Computed values

With PBEsol ΔSCF on r2SCAN+rVV10 geometries, we obtain for a Ti atom (bonded to 4 I, and to O of the surface) of intact adsorbed TiI4 on hydroxylated monoclinic HfO2(-111), with 2.3 terminal OH and 2.3 bridging OH per nm² (coverage 0.76 per nm²) (remark: its lab check passed, but had no case like this; its calibration, in a metal, may not carry over; a bond of the surface opens; less sure, as electrons probably drifted into a level that the hole pulls down; less sure for a transition metal in a compound) a Ti 2p3/2 binding energy (referenced to the vacuum level of the adsorbate-free surface, calibrated to one measured line) of 461.83 eV.
With HSE06 ΔSCF on r2SCAN+rVV10 geometries, we obtain for a surface Ti atom (bonded to 5 O, and to Cl of the adsorbate; 0.8 Å below the adsorbate-free surface's top heavy atom; one of 2 alike) beside intact adsorbed SiHCl3 on clean anatase-TiO₂(101) slab (surface coverage 0.86 nm⁻²) (remark: its lab check passed, but had no case like this; its calibration, in a metal, may not carry over; at best metastable, as a reacted form is lower; less sure for a transition metal in a compound) a Ti 2p3/2 binding energy (referenced to the vacuum level of the adsorbate-free surface, calibrated to one measured line) of 463.53 eV.